DFT results

Crystal & Symmetry & System & Theory & Remark & Result \\
\hline
LaAl$_3$Ge$_2$ & P6$_3$/mmc & substitutional Zn impurity at the Al site (7-fold site), 1 in 18 & rev-vdW-DF2 & - & DOS near E$_F$ (about ±0.4 eV) 0.423 states/eV per atom \\
Zr$_2$Ir$_6$B & P4/mmm & substitutional W impurity at the Zr site, 1 in 8 & r²SCAN-L & - & DOS near E$_F$ (about ±0.4 eV) 0.416 states/eV per atom \\
Y$_3$AlN & Cmcm & neutral Y vacancy defect (14-fold site), 30-atom cell & r²SCAN+SOC & - & DOS near E$_F$ (about ±0.4 eV) 0.653 states/eV per atom \\
BaIrPtS2O4 & C2 & - & GGA-PBEsol & - & DOS near E$_F$ (about ±0.4 eV) 0.670 states/eV per atom; spin polarisation of the electronic states near the Fermi level -3.01 %; highest spin magnetic moment among all atomic sites 0.374 μ_B \\
YNiZn$_{11}$ & P$\bar{1}$ & neutral Zn vacancy defect (next to 10 Zn), 26-atom cell & r²SCAN & - & DOS near E$_F$ (about ±0.4 eV) 0.388 states/eV per atom \\
LaCo$_4$B & P6/mmm & substitutional Ni impurity at the Co site (6-fold site), 12.5% Ni & HSE & doubtful: the cells may be in different spin or electronic states, so their differences needn't come from the stated change & DOS near E$_F$ (about ±0.4 eV) 0.413 states/eV per atom; spin polarisation of the electronic states near the Fermi level -28.69 %; total spin magnetic moment of the cell 10.83 μ_B; highest spin magnetic moment among all atomic sites 2.065 μ_B \\
pyrite-type palladium diselenide & - & - & r²SCAN+SOC & - & DOS near E$_F$ (about ±0.4 eV) 0.545 states/eV per atom \\
PtSeTe & C2/m & - & revTPSS & - & DOS near E$_F$ (about ±0.4 eV) 0.347 states/eV per atom \\
Y$_6$AsN$_2$S$_2$ & C2/m & - & GGA-PBEsol & - & DOS near E$_F$ (about ±0.4 eV) 0.369 states/eV per atom \\
SrCa$_2$YSe$_4$ & P2/m & neutral Ca vacancy defect (site 2 of 2), 32-atom cell & r²SCAN & - & DOS near E$_F$ (about ±0.4 eV) 0.204 states/eV per atom \\
Ni4CuIn & F-43m & neutral In-on-Ni antisite, 24-atom cell & r²SCAN & not the ground state; doubtful & DOS near E$_F$ (about ±0.4 eV) 0.905 states/eV per atom \\
Ca$_3$Pt$_7$Al$_2$ & C2/m & - & GGA-PBEsol & - & DOS near E$_F$ (about ±0.4 eV) 0.439 states/eV per atom \\